Calculations on HfTiC2 [Pmmn, No. 59] with DFT (PBEsol) yield a lowest optical phonon at the zone centre (negative if imaginary) of 151.6 cm⁻¹, an electron-phonon coupling constant λ of 0.210 and an electrons' mean free path at 300 K of 18.54 nm.

Calculations on KBiSn2O6 [P4mm] with HSE06 hybrid DFT yield a lowest optical phonon at the zone centre (negative if imaginary) of -43.73 cm⁻¹.

With r2SCAN+rVV10, we obtain for SnPbGe2Te6 [P312] (-1% biaxial strain in the (0001) plane) a lowest optical phonon at the zone centre (negative if imaginary) of 26.68 cm⁻¹.

With DFT (PBEsol), we obtain for Pb4CdS3Se2 [I4mm, No. 107] (remark: doubtful: differences from other cells or methods may come from unequal k-meshes, smearings or other settings) a lowest optical phonon at the zone centre (negative if imaginary) of 10.38 cm⁻¹.

With HSE06+D3(BJ), we obtain for BiAlO3 [R-3, No. 148] (lattice fixed to that of BiGaO3) a lowest optical phonon at the zone centre (negative if imaginary) of 110.4 cm⁻¹.

With DFT (PBEsol), we obtain for RhIn2 [Cmc2_1, No. 36] ([001] axis strained uniaxially by -1.5%) a lowest optical phonon at the zone centre (negative if imaginary) of 26.50 cm⁻¹.

Calculations on In3Ga3As2Bi4 [Pmm2] with PET-OMAD-S (machine-learned potential) (remark: metallic, and in good metals electrons carry most of the heat; the lattice part leaves out scattering by electrons, so may be too high) yield a lowest optical phonon at the zone centre (negative if imaginary) of 22.38 cm⁻¹, a mean lattice thermal conductivity at 300 K of 1.682 W/(m K) and a mean lattice thermal conductivity at 300 K with a single isotope of each element of 1.685 W/(m K).

Calculations on full-Heusler MnRu2Sb with r2SCAN meta-GGA yield a lowest optical phonon at the zone centre (negative if imaginary) of 187.7 cm⁻¹.

Calculations on Ca2PbBr6 [C2/m, No. 12] (biaxial ε∥ = +1.2%, (001) plane) with HSE06+D3(BJ) yield a lowest optical phonon at the zone centre (negative if imaginary) of 11.80 cm⁻¹.

Calculations on Ag3TaS2Te2 [C2, No. 5] (lattice fixed to that of Ag3BiS2Te2) with PET-OMat-S (machine-learned potential) yield a lowest optical phonon at the zone centre (negative if imaginary) of 32.10 cm⁻¹.

Calculations on CsRbGe2F6 [Pm] (on the lattice of CsKGe2F6) with DFT (PBEsol) yield a lowest optical phonon at the zone centre (negative if imaginary) of 32.73 cm⁻¹.

With MACE-MPA-0 (machine-learned potential), we obtain for YAg2GaS4 [I-4, No. 82] a lowest optical phonon at the zone centre (negative if imaginary) of 31.29 cm⁻¹.